Calculated properties

compound & system & functional & remark & result \\
\hline
a-InGaZnO (In:Ga:Zn = 1:3:6) & Zn atom (bonded to 3 O and 1 H; to 4 O without the defect; 1.66 Å from the defect) at an O vacancy holding one H (charge -1; as H on metal; the missing O was bonded to 1 In, 1 Ga and 2 Zn; nearest metals Zn at 1.9 Å, Zn at 2.0 Å, Ga at 2.0 Å, In at 2.2 Å and Zn at 2.8 Å) & HSE06 on r2SCAN geometries & such values missed their lab check; a learned potential made the glass; it may ionize in a larger cell; metals trap two of the electrons, and in HSE06 such forms are almost never as stable as charge +1 & nuclear quadrupole coupling constant C_Q of ⁶⁷Zn -24.6 MHz \\
amorphous Ga-Zn oxide (Ga:Zn = 1:2) & Zn atom (bonded to 4 O at 1.92 to 2.05 Å) (the higher in coupling of 2 such), defect-free, quenched sample 5 & HSE06 on r2SCAN geometries & such values missed their lab check; a learned potential made the glass & nuclear quadrupole coupling constant C_Q of ⁶⁷Zn 19.0 MHz \\
InGaZnO$_{4}$ (amorphous, low density, 5.24 g/cm³) & Zn atom (bonded to 5 O; 3.66 Å from the defect) at an O vacancy with one H 2.8 Å away (charge -1; as H on metal; the missing O was bonded to 2 Ga and 2 Zn; the metals nearest to the vacant site are Ga at 1.5 Å, Ga at 1.6 Å, Zn at 2.5 Å, Zn at 2.8 Å and Ga at 3.6 Å) & r²SCAN & such values missed their lab check; a learned potential made the glass; metals trap two of the electrons, and in HSE06 such forms are almost never as stable as charge +1 & nuclear quadrupole coupling constant C_Q of ⁶⁷Zn 9.5 MHz; asymmetry parameter of the nuclear quadrupole interaction 0.20 \\
amorphous InZnO_x (In/Zn = 1/5) & Zn atom (bonded to 4 O; 2.90 Å from the defect) at interstitial H (charge +1; as a hydroxyl; nearest metals Zn at 2.2 Å, Zn at 2.4 Å, Zn at 2.6 Å, Zn at 2.7 Å and In at 2.8 Å) & HSE06 on r2SCAN geometries & such values missed their lab check; a learned potential made the glass & nuclear quadrupole coupling constant C_Q of ⁶⁷Zn -21.6 MHz \\
amorphous GaZnO_x (Ga/Zn = 1/1) & Zn atom (bonded to 5 O at 1.98 to 2.12 Å), defect-free, melt-quenched sample 4 & r²SCAN & such values missed their lab check; a learned potential made the glass & nuclear quadrupole coupling constant C_Q of ⁶⁷Zn 18.0 MHz; asymmetry parameter of the nuclear quadrupole interaction 0.74 \\
amorphous GaZnO_x (Ga/Zn = 1/5) & Zn atom (bonded to 4 O; 2.94 Å from the defect) at interstitial H (charge -1; as a hydroxyl; nearest metals Zn at 2.4 Å, Ga at 2.4 Å, Zn at 2.5 Å, Zn at 2.7 Å and Zn at 2.7 Å) & r²SCAN & such values missed their lab check; a learned potential made the glass; metals trap two of the electrons, and in HSE06 such forms are almost never as stable as charge +1; includes a lasting rearrangement of the glass & nuclear quadrupole coupling constant C_Q of ⁶⁷Zn 31.8 MHz; asymmetry parameter of the nuclear quadrupole interaction 0.31 \\
a-InGaZnO (In:Ga:Zn = 2:1:3) & Zn atom (bonded to 4 O; 2.48 Å from the defect) at interstitial H (charge +1; as a hydroxyl; nearest metals Zn at 2.3 Å, Zn at 2.5 Å, Zn at 2.5 Å, Zn at 2.6 Å and Ga at 2.8 Å) & LAK on r2SCAN geometries & such values missed their lab check; a learned potential made the glass & nuclear quadrupole coupling constant C_Q of ⁶⁷Zn 27.2 MHz \\
amorphous InZnO_x (In/Zn = 1/2) & Zn atom (bonded to 4 O; 3.90 Å from the defect) at an O vacancy with one H 4.2 Å away (charge -1; as H on metal; the missing O was bonded to 2 In and 2 Zn; the metals nearest to the vacant site are In at 1.6 Å, Zn at 2.0 Å, Zn at 2.5 Å, In at 3.1 Å and Zn at 3.3 Å) & LAK on r2SCAN geometries & such values missed their lab check; a learned potential made the glass; it may ionize in a larger cell; metals trap two of the electrons, and in HSE06 such forms are almost never as stable as charge +1 & nuclear quadrupole coupling constant C_Q of ⁶⁷Zn 17.0 MHz \\
amorphous InZnO_x (In/Zn = 1/3) & Zn atom (bonded to 4 O at 1.95 to 2.07 Å), defect-free, melt-quenched sample 7 & r²SCAN & such values missed their lab check; a learned potential made the glass & nuclear quadrupole coupling constant C_Q of ⁶⁷Zn -20.2 MHz; asymmetry parameter of the nuclear quadrupole interaction 0.57 \\
amorphous In-Zn oxide (In:Zn = 2:1) & Zn atom (bonded to 4 O; 3.80 Å from the defect) at interstitial H (charge -1; as H on metal; nearest metals Zn at 1.6 Å, Zn at 1.7 Å, In at 2.9 Å, In at 3.3 Å and Zn at 3.6 Å) & r²SCAN & such values missed their lab check; a learned potential made the glass; usually not the lowest form at this charge; includes a lasting rearrangement of the glass & nuclear quadrupole coupling constant C_Q of ⁶⁷Zn 33.4 MHz; asymmetry parameter of the nuclear quadrupole interaction 0.34 \\
a-InGaZnO (In:Ga:Zn = 5:1:6) & Zn atom (neighbours O at 1.97, 1.99 and 2.03 Å; H at 1.54 Å; nearest metal Zn at 2.97 Å; 1.54 Å from the defect) at an O vacancy with one H 2.6 Å away (charge -1; as H on metal; the missing O was bonded to 2 In and 2 Zn; the metals nearest to the vacant site are In at 1.6 Å, In at 1.9 Å, Zn at 2.6 Å, Zn at 2.7 Å and Zn at 2.9 Å) & HSE06 on r2SCAN geometries & such values missed their lab check; a learned potential made the glass; it may ionize in a larger cell; metals trap two of the electrons, and in HSE06 such forms are almost never as stable as charge +1 & nuclear quadrupole coupling constant C_Q of ⁶⁷Zn -26.4 MHz; asymmetry parameter of the nuclear quadrupole interaction 0.31 \\
amorphous GaZnO_x (Ga/Zn = 2/1) & Zn atom (bonded to 4 O; 3.64 Å from the defect) at interstitial H (charge -1; as H on metal; nearest metals Ga at 1.5 Å, Ga at 2.6 Å, Ga at 2.8 Å, Ga at 3.1 Å and Zn at 3.1 Å) & LAK on r2SCAN geometries & such values missed their lab check; a learned potential made the glass; usually not the lowest form at this charge; includes a lasting rearrangement of the glass & nuclear quadrupole coupling constant C_Q of ⁶⁷Zn 11.8 MHz \\